We ran ωB97M-V/SMD//B3LYP-D4 on the first intermediate of Ge–Si bond scission in Ge(SiH3)(OH)2-SiH3 (SiGe cluster model) by HF in water (3 further explicit waters, etchant at 1 mol/L, associative path; at this point: adduct) and found that its Wiberg index of the scissile Ge–Si bond to the leaving group is 0.94, its q_IAO(central Ge) is 0.89 e, its IAO charge q(Si) of the leaving atom is 0.41 e and its bond order (Wiberg) of the new Ge–F linkage is 0.33.

When the second transition state in the aqueous oxidation of the Ge-Si bond of GeH(GeH3)2-SiH3 (a cluster model of SiGe) by H2O2 (3 further explicit waters, etchant at 1 mol/L, multistep oxidation; at this point: Ge-O forms, Ge-Si breaks, O-O breaks and 2 H transfers) is calculated with ωB97M-V/SMD//B3LYP-D4, the Wiberg index of the scissile Ge–Si bond to the leaving group is 0.57, the q_IAO(central Ge) is -0.12 e, the IAO charge q(Si) of the leaving atom is 0.78 e and the Wiberg index of the developing Ge···O bond is 0.12.